First-principles data

When a (101)-oriented tetragonal PdSi₃P₄ surface in I4̄2m (top layer half a layer of Pd, then P, from the bulk band edges) is calculated with r²SCAN, the electron affinity is 5.24 eV.
When the (10-110) surface of TlTmS2 in R-3m (ending in S over TlTm, from the bulk band edges) is calculated with r²SCAN+rVV10 (remark: 4f levels left out), the electron affinity is 3.25 eV.
We ran r²SCAN on a (100)-oriented monoclinic URbO₃Cl surface in P2₁/m (top layer Rb, then O, from the bulk band edges) and found that its electron affinity is 3.71 eV.
When a (001) slab of monoclinic RbSO₂F (rubidium fluorosulfite) in P2₁/m (top layer 2 O, then Rb, from the bulk band edges) is calculated with HSE, the electron affinity is 1.35 eV.
When a (001)-oriented monoclinic In₂Ba₃P₄ surface in C2/c (top layer half a layer of Ba, then In, from the bulk band edges) is calculated with r²SCAN+rVV10, the electron affinity is 2.05 eV.
When a (31̄0)-oriented triclinic PdNd₄O₇ surface in P1̄ (top layer O, then Nd₃O₅ (out of Nd₆Pd₂O₁₀), Nd and O, from the bulk band edges) is calculated with HSE (remark: 4f levels left out), the electron affinity is 2.61 eV.
When the (0001) surface of Cu3VSeS3 in R3m (ending in 3 Cu over SeS3, from the bulk band edges) is calculated with HSE, the electron affinity is 4.69 eV.
When a (100) slab of orthorhombic BaMnF₄ (barium manganese tetrafluoride) in Cmc2₁ (top layer BaMnF₄, then BaMnF₄, from the bulk band edges) is calculated with r²SCAN+U, the electron affinity is 0.64 eV.
We ran r²SCAN+rVV10 on the (10-11) surface of Eu3As2S8 in R-3c (ending in Eu over S, from the bulk band edges) and found that its electron affinity is 3.72 eV.
We ran r²SCAN on a (100)-oriented orthorhombic GaLa₃OS₅ surface in Pnma (top layer S, then Ga, from the bulk band edges) and found that its electron affinity is 4.67 eV.
When a (101̄1)-oriented rhombohedral VCu₃Te₃S surface in R3m (top layer half a layer of Cu, then Te, from the bulk band edges) is calculated with r²SCAN, the electron affinity is 3.68 eV.
We ran HSE on a (101)-oriented tetragonal ordered Hf₀.₅Zr₀.₅O₂ surface in I4₁md (top layer 2 O, then 2 O and Hf₃Zr, from the bulk band edges) and found that its electron affinity is 2.31 eV.
We ran r²SCAN on a (110)-oriented monoclinic AlCuTeSe surface in Cc (top layer Se, then Al, Se and Al, from the bulk band edges) and found that its electron affinity is 3.70 eV.
We ran r²SCAN+U on a (011̄2)-oriented rhombohedral CrMn₃O₆ surface in R3̄ (top layer O, then O and Mn, from the bulk band edges) and found that its electron affinity is 4.77 eV.
We ran r²SCAN on a (11̄1)-oriented triclinic MoBi₁₄O₂₄ surface in P1 (top layer BiO, then Bi₂O₂, from the bulk band edges) and found that its electron affinity is 2.25 eV.
When a (010)-oriented monoclinic CuCo₃P₄O₁₆ surface in Pm (top layer 2 O, then Co₂P₂O₄, 2 O and 2 O, from the bulk band edges) is calculated with r²SCAN, the electron affinity is 7.64 eV.
When the (100) surface of Mg4Te3S in Pmn21 (ending in Mg over 2 Te, from the bulk band edges) is calculated with HSE, the electron affinity is 3.19 eV.
When a (001)-oriented tetragonal CoCaN surface in P4₂/mmc (top layer half a layer of Ca, then CoN, from the bulk band edges) is calculated with HSE (remark: The ionisation energy lies outside the usual range, so it may be wrong), the electron affinity is 0.28 eV.
When a (911̄)-oriented monoclinic Cr₅KS₈ surface in C2/m (top layer CrS3 (out of Cr5KS8), then KCr4S5 (out of Cr5KS8) and Cr5KS8, from the bulk band edges) is calculated with HSE, the electron affinity is 3.93 eV.
We ran r²SCAN+rVV10 on a (112)-oriented tetragonal Ba₅Sb₃F surface in I4/mcm (top layer half a layer of Ba₂F₂, then Ba, from the bulk band edges) and found that its electron affinity is 1.45 eV.
When the (001) surface of CuZn2AlS4 in I-42m (ending in half a plane of Zn over 2 S, from the bulk band edges) is calculated with HSE, the electron affinity is 2.71 eV.
When a (101)-oriented tetragonal InPd₂Hf₂Sb surface in I4̄2d (top layer HfSb, then Pd, from the bulk band edges) is calculated with r²SCAN, the electron affinity is 3.72 eV.
We ran HSE on a (110)-oriented orthorhombic BaSbO₂Cl surface in Cmcm (top layer Ba, then Cl, from the bulk band edges) and found that its electron affinity is 0.33 eV.
We ran r²SCAN on a (101̄2) slab of lead chlorapatite (Pb₅(PO₄)₃Cl) (top layer O (out of Pb₂O), then half a layer of Pb₂O₂, O, half a layer of Pb₂P₂O₂, half a layer of Pb₂O₂, 2 Pb (out of Pb₂O) and O, from the bulk band edges) and found that its electron affinity is 2.52 eV.